Calculated properties

1. orthorhombic Na3P11 (Pbcn, No. 60): r2SCAN shifted to the HSE06 gap refractive index at 589 nm for light polarized along a 2.66, refractive index along the b axis at 589 nm 2.88, refractive index for 589 nm light polarised parallel to the c-axis 2.87